Simulation summary

According to r2SCAN, the (001) face of cubic KSbF6 (potassium hexafluoroantimonate) (Fm-3m) (slab thickness = 4.5 Å) has an ionisation energy of 9.91 eV.
At the r2SCAN level, the (0001) face of hexagonal MoPt3Ni3 (P63/m) (slab thickness = 6.4 Å) shows an electron work function of 5.34 eV.
According to PBEsol, the (100) face of tetragonal LaPd7As2 (I4/mmm) (slab thickness = 8.3 Å) has a near-Fermi-level density of states (DOS, window half-width ≈ 0.2 eV) of 0.424 states/eV per atom.
At the rev-vdW-DF2 level, the (001) face of orthorhombic TiPdAu2 (Pmmn) (slab thickness = 9.9 Å) (remark: doubtful: it includes the strain energy of another functional's geometry) shows a γ_surf of 1.56 J/m^2.
According to r2SCAN+D3(BJ), a two-dimensional (2D) nanosheet of orthorhombic ScSCl (Pmmn) (number of layers: 2) has a theoretical minimum direct band gap of 2.451 eV.
At the OFR2 level, a Bi atom occupying an As lattice site (Bi_As) in monoclinic Cu3AsSSe3 (Cm) (substitution level 1/4) (remark: doubtful: it includes the strain energy of another functional's geometry) shows a substitutional energy of -0.15 eV.
According to r2SCAN, the (10-10) face of trigonal Ir7Rh2 (P-31m) (slab thickness = 8.1 Å) has an electron work function of 4.81 eV.
According to PBEsol+DMFT, the (100) face of tetragonal Sm2Fe2O3Se2 (I4/mmm) (slab thickness = 3.9 Å) has a largest lasting magnetic moment of any d shell in the paramagnetic regime of 3.771 μ_B and a max. instantaneous d moment of 3.809 μ_B.
At the r2SCAN level, MnBi2S4 (I41/amd) shows a maximum site-projected spin moment of 4.348 μ_B.
According to PBEsol, Sc3Pt2Al (Immm) has a volume per atom of 18.5 Å³ per atom.
At the r2SCAN+rVV10 level, a neutral Se vacancy (V_Se) (site 5 of 6) in monoclinic PdZrMoSe6 (Cm) (27 atoms/cell) shows a near-Fermi-level density of states (DOS, window half-width ≈ 0.4 eV) of 0.319 states/eV per atom.
According to LDA, a Te atom occupying an As lattice site (Te_As) (site 1 of 2) in monoclinic B4PAs2Sb (Cm) (substitution level 1/12) has a theoretical widest band gap in the vicinity of the Fermi level of 0.710 eV and a theoretical HOMO-LUMO gap of 0.000 eV.
According to HSE06, the (101) face of tetragonal Ir4Al (I4/m) (slab thickness = 9.7 Å) has an electron work function of 4.81 eV.
According to HSE06, a vanadium atom occupying a Ta lattice site (4-fold site) in orthorhombic Ta10Ge5Si (F222) (substitution level 1/20) has a near-Fermi-level density of states (DOS, window half-width ≈ 0.4 eV) of 0.318 states/eV per atom.
At the r2SCAN level, the (100) surface of Ag2Cu7 (C2/m) (5.2 Å film) shows a near-Fermi-level density of states (DOS, window half-width ≈ 0.2 eV) of 0.315 states/eV per atom.
At the r2SCAN level, Zn2SiSe4 (I-42d) shows a ΔE_f of -0.58 eV atom⁻¹.
According to HSE06, Sc substituting for Sr in SrH4N2 (Fddd) (1 in 4) has a theoretical widest band gap in the vicinity of the Fermi level of 3.437 eV and a theoretical HOMO-LUMO gap of 0.000 eV.
According to GAM, Mo substituting for W (10-fold site) in WAl4 (Cm) (1 in 6) (remark: doubtful: it includes the strain energy of another functional's geometry) has a substitutional energy of -0.73 eV.
At the r2SCAN level, substitutional Rh (Rh_Sn) in diamond cubic tin (substitution level 1/32) shows a substitutional energy of 0.97 eV.
According to r2SCAN, monoclinic Mg2Sc2MnS6 (C2/m) has a net magnetic moment μ of 0.45 μB/atom.
At the rev-vdW-DF2 level, Se substituting for Te in 1T-TiTe2 (P-3m1) (1 in 18) shows a substitutional energy of -0.62 eV.
At the HSEsol level, the (11-20) face of hexagonal V4N2PAs (P-6m2) (slab thickness = 6.0 Å) (remark: doubtful: it includes the strain energy of another functional's geometry) shows a γ_surf of 1.88 J/m^2.
According to r2SCAN+SOC, the (100) face of tetragonal LaYBC2 (I4mm) (slab thickness = 5.6 Å) (remark: doubtful: the cell's symmetry or starting geometry may have kept it from a lower structure) has a γ_surf of 1.65 J/m^2.
According to LDA, a Sc atom occupying a Ti lattice site (Sc_Ti) in orthorhombic HfTiO4 (hafnium titanate) (Pnc2) (substitution level 1/4) (remark: doubtful: it includes the strain energy of another functional's geometry) has a substitutional energy of 1.52 eV.